MgZnSnHgTe4 [C2]
functional: r²SCAN
remark: doubtful: it includes the strain energy of another functional's geometry
energy of mixing from MgZnHg2Te4 and MgZnSn2Te4 in the I-42m structure: 12.17 meV/atom